TASK run on trigonal Pt2Hf2S3Se5 (P3m1, no. 156), Sc replacing Hf (site 2 of 2), 1 in 8 finished: theoretical maximum gap around the Fermi energy = 0.822 eV, theoretical ε(lowest unoccupied) − ε(highest occupied) = 0.000 eV
r²SCAN run on Sc2InN3 (C2/c), neutral Sc vacancy (site 2 of 2), 36-atom cell, from the pure elements (remark: doubtful: a missing or small moment may come from starting with too little spin, or none) finished: formation energy = 9.91 eV
PBEsol run on monoclinic Ti8C2N3 (C2/m, no. 12) finished: ΔHf = -1.32 eV/atom
RS-DDH run on K2BeGeTe4 (I-4), neutral Te vacancy, 32-atom cell finished: theoretical maximum gap around the Fermi energy = 1.795 eV, theoretical ε(lowest unoccupied) − ε(highest occupied) = 1.795 eV
rMS-RPBEl run on rhombohedral cobalt aluminum silicide Co3Al3Si (R-3m, no. 166), neutral native Si interstitial, 28-atom cell finished: mean density of states in a window of roughly ±0.4 eV centred on EF = 0.407 states/eV per atom, spin polarization near the Fermi level = 7.66 %, largest single-site spin moment (m_max) = 0.587 Bohr magnetons
r²SCAN run on monoclinic tantalum diarsenide(010) surface (C2/m, no. 12), 5.1 Å film finished: mean distance to the closest neighbouring atom = 2.572 angstrom, extent of the slab's atomic coordinates along the surface normal = 3.766 angstrom, shortest interatomic distance d_min = 2.438 angstrom
r²SCAN run on trigonal strontium lanthanum iron oxide Sr2LaFe3O9 (P-3m1, no. 164), neutral missing Fe atom (site 2 of 2), 45-atom cell, from the pure elements (remark: doubtful) finished: formation energy = 4.36 eV
LDA run on trigonal PtKO6I (P312, no. 149), F replacing O, 1 in 18 (remark: doubtful) finished: theoretical maximum gap around the Fermi energy = 0.889 eV